compound  space group  system  method  remark  result
Rh substituting for one Ru atom at a depth of 0.7 Å in Ru(10-10)  -  -  r2SCAN+rVV10 on rescaled rev-vdW-DF2 geometries  the same calculation in rev-vdW-DF2 missed its lab check on pure metals  formation energy of substitutional Rh on the Ru site (referenced to the elemental solids) -0.14 eV; seg. energy (ref. like site at depth 4.6 Å, negative favors this site) -0.08 eV
gas-phase reaction of Al(CH3)2Cl with (CH3)3CNH2 to form Al((CH3)3CNH)(CH3)Cl by proton transfer and CH4 elimination  -  -  PBE0-D3(BJ)//ωB97X-D3(BJ)  -  ΔHr(T = 298 K) -90.3 kJ/mol
niobium disilicide  P6222, hexagonal  point defect Ni_Nb, rich limits set by the pure elements or spontaneous vacancies, ignoring other compounds  PBEsol on r2SCAN geometries  not checked against measurements  Ni impurity formation energy in the Nb-rich limit, referenced to bulk Ni 2.32 eV; Ni impurity formation energy in the Si-rich limit, referenced to bulk Ni 0.34 eV
Zn0.67Mg0.33O (wurtzite), Ge content 4.17% of cation sites, compensating cation vacancies 4.17% of cation sites  -  stress-free, one quasi-random Zn28Mg16Ge2O48 cell  r2SCAN+rVV10  -  average Born effective charge of O perpendicular to the c axis -1.93 e; mean Z*zz of O (z ∥ c) -1.99 e
clean, distorted cubic TaN(100) surface  -  surface Ta atom (bonded to 5 N, and to N of the adsorbate; 0.5 Å below the adsorbate-free surface's top heavy atom; one of 2 alike) beside intact adsorbed Ta(NMe2)5, coverage 0.65 per nm²  r2SCAN ΔSCF on r2SCAN+rVV10 geometries  its lab check passed, but had no case like this; the thin slab distorts; the surface is metastable, as it has a lower form; partly dissociated, with a bond stretched by over 18%; the slab is probably too thin, so it may be 0.4 eV off  ΔEB(Ta 4f7/2) relative to the substrate line -0.16 eV; initial-state Ta 4f7/2 chemical shift referenced to the substrate signal -0.24 eV; Ta 4f7/2 final-state shift vs. the substrate line 0.08 eV
gas-phase abstraction Rh(Me-amd)(CO)2 + NH2 → Rh(CH3NC(CH2)NCH3)(CO)2 + NH3  -  Me-amd: N,N'-dimethylacetamidinate  ωB97X-D3(BJ)  -  molar reaction entropy ΔrS at T = 298 K and p = 1 bar -4.2 J/(mol K); ΣZPE(products) − ΣZPE(reactants) 4.3 kJ/mol
gas-phase ligand-transfer reaction leading from PtCl2(CO)2 + Al(N(CH3)2)3 to Pt(N(CH3)2)Cl(CO)2 + Al(N(CH3)2)2Cl  -  -  collision-limit rate theory on ωB97M-V//ωB97X-D3(BJ)  not checked against measurements; no saddle was found, and the real rate may be far lower; one step's saddle wasn't found in DFT; the pair may be trapped as a complex  upper-bound log₁₀[k∞(100 °C)/(cm³ molec⁻¹ s⁻¹)] -9.8; upper-bound log₁₀[k∞(200 °C)/(cm³ molec⁻¹ s⁻¹)] -9.7; upper-bound log₁₀[k∞(300 °C)/(cm³ molec⁻¹ s⁻¹)] -9.7; upper-bound log₁₀[k∞(400 °C)/(cm³ molec⁻¹ s⁻¹)] -9.6
amorphous In-Ga oxide (In:Ga = 2:1)  -  mean spectrum of 8 random O atoms, defect-free, quenched sample 8, 1 eV broadening, energy scale calibrated to ZnO's measured peak  LAK with a full core hole on r2SCAN geometries  not checked against measurements; a learned potential made the glass  O K-edge XANES peak cross-section (only peak) 0.98 Mb
gallium zinc oxide (amorphous, 1 Ga per 5 Zn)  -  Zn atom (bonded to 4 O; 2.88 Å from the defect) at an O vacancy holding one H (charge -1; as H on metal; the missing O was bonded to 1 Ga and 2 Zn; nearest metals Ga at 1.5 Å, Zn at 1.5 Å, Zn at 1.9 Å, Zn at 3.1 Å and Zn at 3.2 Å)  HSE06 on r2SCAN geometries  such values missed their lab check; a learned potential made the glass; it may ionize in a larger cell; metals trap two of the electrons, and in HSE06 such forms are almost never as stable as charge +1  ⁶⁷Zn quadrupole coupling C_Q (eQV_zz/h) -21.5 MHz
Ti at the coincidence interface of Ir(111) with β-Si3N4(0001)  -  one solute atom per 1.60 nm², matched at 25:3 surface cells, rotated by 30°, Si3N4 strained by 3.2% and 3.2%  DFT-r2SCAN  this method missed its lab check; an idealized interface, with no sites tried inside the Si3N4; the fracture surfaces are metastable; includes a transfer of charge that parted faces wouldn't have  Δ(2γ_int) per solute atom in the Rice-Wang model, solute on the Si3N4 fracture surface (negative = embrittling) 2.40 eV; change in interfacial work of separation ΔW_sep per area, solute on the Si3N4 side after fracture 0.24 J/m^2
monoclinic HfO2(-111) with a hydroxylated surface of 2.3 μ1-OH and 2.3 bridging OH per nm², in which 3.1 OH per nm² were replaced by F  -  recoil ejection of HfF from the surface, kick along the outward normal to the group HfF as a whole, which has 5 Hf-O and 1 Hf-F bonds to the surface and whose Hf lies 1.85 Å below the highest atom, 1.31 nm² cell at 0 K, one trajectory after a recoil of 22.6 eV, the departing fragment being the kicked atoms with any ligands that hung on them, less any that have broken away  r2SCAN molecular dynamics  may be off, as the trajectory didn't conserve energy well  fragment magnetic moment from atomic-sphere integration, t = 113.8 fs 0.00 Bohr magnetons; fragment magnetic moment from atomic-sphere integration, t = 148.3 fs 0.00 Bohr magnetons; fragment magnetic moment from atomic-sphere integration, t = 179.8 fs 0.00 Bohr magnetons; fragment magnetic moment from atomic-sphere integration, t = 214.3 fs 0.00 Bohr magnetons; fragment magnetic moment from atomic-sphere integration, t = 256.3 fs 0.00 Bohr magnetons
the reaction NH3* + F* → NH2* + HF* on Al/Cu-terminated θ-CuAl2(101)  -  -  harmonic transition-state theory on rev-vdW-DF2  this method missed its lab check on barriers  log10 of the site-normalized backward rate constant in s⁻¹ at unit coverages, 300 °C 11.0
Ge(100)-(2×1):F with one F on each dimer atom  -  etch step (*Ge)2(*GeF)GeF + Cl(g) → (*Ge)2GeClF + *GeF• (Cl• breaking the Ge-Ge dimer bond), 1.28 nm² cell  HSE06-D3(BJ)//r2SCAN+rVV10 with a ωB97M-V cluster correction  not checked against measurements; without the halogen atom's spin-orbit coupling  reaction energy with the separated reactants as the zero of energy -2.46 eV
amorphous In-Ga oxide (In:Ga = 1:5)  -  Ga atom (bonded to 5 O at 1.84 to 2.28 Å), defect-free, quenched sample 7  HSE06 on r2SCAN geometries  such values missed their lab check; a learned potential made the glass  gallium-71 quadrupolar coupling C_Q -26.4 MHz
amorphous In2O3  -  In atom (neighbours O at 2.13, 2.18, 2.20, 2.25 and 2.29 Å; H at 1.89 Å; nearest metal In at 3.21 Å; 1.89 Å from the defect) at an O vacancy holding one H (charge +1; as H on metal; the missing O was bonded to 4 In; nearest metals In at 2.3 Å, In at 2.4 Å, In at 2.5 Å, In at 2.6 Å and In at 3.5 Å)  LAK ΔSCF on r2SCAN geometries  not checked against measurements; a learned potential made the glass; without the cell's charged background, about 0.2 eV higher per unit of positive charge  core-electron binding energy shift ΔCEBE of In 3d from the In mean in the defect-free film -0.02 eV
polar o-phase (Pca21) Hf0.5Zr0.5O2 (101) film with 8 layers of metal ions and vacuum on both sides  -  polar axis c, Hf and Zr in alternate planes, with 3 HCl taken up on each face per 37 Å² cell  r2SCAN+rVV10  not checked against measurements; it may have no barrier to the lower form; only metastable  ECoN in cation layer 7 (numbered from the positive face of the polarization) 6.7; ECoN in cation layer 8 (numbered from the positive face of the polarization) 6.2